Calculated properties

We ran r2SCAN on an In atom (bonded to 6 O; 3.52 Å from the defect) at an O vacancy (charge +2; the missing O was bonded to 1 In and 2 Ga; nearest metals Ga at 2.3 Å, Ga at 2.4 Å, In at 2.6 Å, Zn at 2.8 Å and Ga at 3.1 Å) in amorphous In-Ga-Zn oxide (In:Ga:Zn = 2:3:1) (remark: not checked against measurements; a learned potential made the glass; includes a lasting rearrangement of the glass; without the cell's charged background, about 0.2 eV higher per unit of positive charge; with the core hole its sign may differ) and found that its ΔE_B(In 1s, initial state) with respect to the pristine-film In average is -0.23 eV and its initial-state In 1s core-level binding energy shift relative to the same atom in the defect-free structure is 0.11 eV.